## Sn2NiAuPd(11-20) slab in P3m1, 8.7 Å film
r2SCAN results
⟨d_NN⟩: 2.603 Å
separation of the film's two opposite outermost atomic planes: 6.937 Å
minimum atomic pair distance r_min: 2.477 Å

## Co2Fe5Mn(010) slab in Cmm2, 9.9 Å film
PBEsol results
remark: doubtful
⟨d_NN⟩: 2.382 Å
separation of the film's two opposite outermost atomic planes: 7.993 Å
minimum atomic pair distance r_min: 2.271 Å

## MgSeO3(100) slab in Pnma, 11.8 Å film
r2SCAN results
⟨d_NN⟩: 1.799 Å
separation of the film's two opposite outermost atomic planes: 10.87 Å
minimum atomic pair distance r_min: 1.710 Å

## CrLaF6(001) slab in Fm-3m, 4.2 Å film
HSE06 results
⟨d_NN⟩: 1.960 Å
separation of the film's two opposite outermost atomic planes: 3.651 Å
minimum atomic pair distance r_min: 1.825 Å

## Cr2Pd2C, (10-11) film, about 7 Å thick (on the ordered crystal's own axes), with Fe for the outermost Cr
PBEsol results
⟨d_NN⟩: 2.186 Å
geometric thickness (center to center of the outermost atoms): 6.016 Å
shortest interatomic distance between a substituted site and the remainder of the film: 1.892 Å

## CoZrGe(010) slab in Pnma, 7.8 Å film
r2SCAN results
⟨d_NN⟩: 2.425 Å
separation of the film's two opposite outermost atomic planes: 6.323 Å
minimum atomic pair distance r_min: 2.311 Å

## Cu2Ni2Ru(11-20) slab in R-3m, 7.7 Å film
PBEsol results
⟨d_NN⟩: 2.426 Å
separation of the film's two opposite outermost atomic planes: 6.194 Å
minimum atomic pair distance r_min: 2.406 Å

## NiNb4(010) slab in Fmmm, 4.3 Å film
r2SCAN results
⟨d_NN⟩: 2.626 Å
separation of the film's two opposite outermost atomic planes: 2.172 Å
minimum atomic pair distance r_min: 2.305 Å

## PbSnSe2 in R3m, sheet, 3 layers
r2SCAN+rVV10 results
⟨d_NN⟩: 2.813 Å
geometric thickness (center to center of the outermost atoms): 21.57 Å
average interlayer distance d: 8.106 Å

## CuPd6Ba2P(11-20) slab in R-3m, 6.8 Å film
r2SCAN results
⟨d_NN⟩: 2.501 Å
separation of the film's two opposite outermost atomic planes: 5.471 Å
minimum atomic pair distance r_min: 2.301 Å

## MoCrCN(11-20) slab in P-3m1, 6.9 Å film
r2SCAN results
remark: doubtful
⟨d_NN⟩: 2.005 Å
separation of the film's two opposite outermost atomic planes: 5.496 Å
minimum atomic pair distance r_min: 1.912 Å

## Cs5F4Cl(100) slab in C2/m, 12.5 Å film
HSE06 results
⟨d_NN⟩: 2.946 Å
separation of the film's two opposite outermost atomic planes: 11.28 Å
minimum atomic pair distance r_min: 2.794 Å

## AlB2-type HfB2 in P6/mmm, (11-20) surface, 7.8 Å film
r2SCAN results
⟨d_NN⟩: 2.003 Å
separation of the film's two opposite outermost atomic planes: 6.406 Å
minimum atomic pair distance r_min: 1.734 Å

## Au5Cu3 in P4/mmm, (110) surface, 6.0 Å film
r2SCAN results
⟨d_NN⟩: 2.645 Å
separation of the film's two opposite outermost atomic planes: 4.080 Å
minimum atomic pair distance r_min: 2.618 Å

## PtCo2Te6(11-20) slab in P-31m, 13.4 Å film
r2SCAN results
⟨d_NN⟩: 2.512 Å
separation of the film's two opposite outermost atomic planes: 12.05 Å
minimum atomic pair distance r_min: 2.418 Å

## Cs2NiCl5 in I4mm, (100) surface, 14.4 Å film
HSE06 results
⟨d_NN⟩: 2.562 Å
separation of the film's two opposite outermost atomic planes: 14.00 Å
minimum atomic pair distance r_min: 2.197 Å